We ran r2SCAN+rVV10 on C6H8N2S4 (P2_1/c, No. 14) and found that its mean Bader charge (C) is 0.08 e, its mean Bader charge (H) is 0.08 e, its mean Bader charge (N) is -0.84 e and its mean Bader charge (S) is 0.14 e.
When AgNiO8Tc2 (C2/m, No. 12) is calculated with r2SCAN+U, the mean Bader charge (Ag) is 0.85 e, the mean Bader charge (Ni) is 1.41 e, the mean Bader charge (Tc) is 2.49 e and the mean Bader charge (O) is -0.91 e.
We ran r2SCAN+rVV10 on AsBaNSr2 (P4/mmm, No. 123) and found that its mean Bader charge (Ba) is 1.24 e, its mean Bader charge (Sr) is 1.38 e, its mean Bader charge (As) is -2.02 e and its mean Bader charge (N) is -1.98 e.
When Br9Fr3Sn2 (P-3m1, No. 164) is calculated with r2SCAN+rVV10, the mean Bader charge (Fr) is 0.87 e, the mean Bader charge (Sn) is 1.43 e and the mean Bader charge (Br) is -0.61 e.